First-principles data

With r2SCAN, we obtain for O3-NaCoO2 in R-3m a ΔE for O2 release of 5.69 eV per molecule and a relative mass loss Δm/m0 for the first O2 release step of 16.1 %. With HSE06 with spin-orbit coupling, we obtain for Ag3Cs3P2 in R-3m a calculated band gap of 2.11 eV. With r2SCAN, we obtain for cesium tin triiodide (CsSnI3) in Cmcm a ΔHf of -1.06 eV per atom. With r2SCAN, we obtain for Au2Pt3Sr in P6/mmm a ρ_calc of 15.06 g/cm^3, a crystal binding energy relative to isolated atoms of 4.84 eV per atom and a D(EF) of 0.513 per eV per atom. Calculations on BaBi2 in P21/m with r2SCAN+rVV10 yield a cell volume per atom of 37.4 A^3/atom. Calculations on HPO2F2 in Cmc21 with rev-vdW-DF2 yield a cell volume per atom of 17.8 A^3/atom. With r2SCAN, we obtain for Cs2TcCl6 in Fm-3m a cell volume per atom of 30.9 A^3/atom. Calculations on KMnTe2 in I-4m2 with r2SCANh yield a cell volume per atom of 34.3 A^3/atom. With r2SCAN, we obtain for LaPdSb in P63mc a N(EF) divided by the mean N(E) on the emptier side of 0.35 and an emptier-side mean DOS ⟨N(E)⟩ of 0.40 per eV per atom. Calculations on Mn2SeS in I-42d with r2SCAN+rVV10 yield a magnetic moment per atom of 0.00 μB per atom. Calculations on Ni3SiZr2 in P63/mmc (compare: mixture) with LDA against the same mixture yield a LDA decomposition energy (compound minus competing-phase mixture) of 44 meV/atom. Calculations on HfNb2O9Sr3 in C2/c with r2SCAN yield a largest local moment of 0.42 μB, a volume magnetization μ0M of 0.00 T, an absolute spin polarisation at the Fermi level of 0.0 % and an energy of the lowest non-ferromagnetic order relative to the ferromagnetic state of -7 meV per magnetic atom.